First-principles data

- In₄Sr (space group R3̄m, #166): r2SCAN volume 33.1 Å³/atom